DFT results

With r²SCAN+rVV10, we obtain for hexagonal NaNbO$_{2}$ (space group P6$_{3}$/mmc) a frequency of the most intense Raman mode above 50 cm⁻¹ of 454 1/cm, a differential Raman cross-section per unit volume of the most intense peak above 50 cm⁻¹ of 2350.1 10⁻⁹ per cm and steradian, a combined scattering efficiency of all Raman peaks above 50 cm⁻¹ (longitudinal optical phonons omitted) of 2553.7 10⁻⁹ per cm and steradian, an area fraction of the strongest peak in the Raman spectrum of 92 % and a highest zone-centre vibrational wavenumber excluding the longitudinal-optical (LO) shift of 702 1/cm.